hydroxylated monoclinic HfO2(001), with 7.6 bridging OH per nm², O atom (bonded to N, and to Hf of the surface) of intact adsorbed N2O, coverage 0.95 per nm²
functional: PBEsol ΔSCF on r2SCAN+rVV10 geometries
remark: its lab check passed, but had no case like this; less sure, as electrons probably drifted into a level that the hole pulls down
O 1s binding energy (referenced to the vacuum level of the adsorbate-free surface, calibrated to one measured line): 540.87 eV
binding energy offset of the oxygen 1s photoemission peak from the substrate's own peak: 5.46 eV

hydroxylated α-cristobalite SiO2(101) (single silanols, 4.9 OH/nm²), O atom (in C6H15O6Si; bonded to H and O; accepting an H bond from O, donating an H bond to O) of the adsorbed product of the step O-Si(OEt)3* + O3 → O-Si(OEt)2(OCHMe-OOOH)* (earlier: Si(OEt)4 binds at O-H and loses OEt as EtOH), at a coverage of 0.61/nm²
functional: PBEsol ΔSCF on r2SCAN+rVV10 geometries
remark: its lab check passed, but had no case like this; the product may have lower forms; less sure, as electrons probably drifted into a level that the hole pulls down
O 1s binding energy (referenced to the vacuum level of the adsorbate-free surface, calibrated to one measured line): 540.09 eV
binding energy offset of the oxygen 1s photoemission peak from the substrate's own peak: 2.15 eV